DFT results

Compound & Symmetry & Case & Method & Result & lab value \\
\hline
cubic BAs & F-43m & - & r²SCAN & hull distance 19 meV atom⁻¹; energy of cohesion 4.63 eV per atom; crystallographic density D$_{x}$ 5.20 g/cm^3 & density 5.22 g/cm³ \\
MnAl0.75Mg0.25Ge & P4/nmm & random alloy & r²SCAN & average volume per atom 15.1 Å³/atom & - \\
tetragonal MgCd$_{2}$ZnSe$_{4}$ & I$\bar{4}$, no. 82 & - & r2SCAN+rVV10 with HSE06 band edges & Fermi-level limit for hole doping measured upward from the top of the valence band 0.01 eV; depth of the n-type pinning level below E$_{C}$ -0.45 eV & - \\
orthorhombic BaTa$_{2}$O$_{6}$ & Pbam, no. 55 & - & r²SCAN & formation energy per atom -3.28 eV per atom & - \\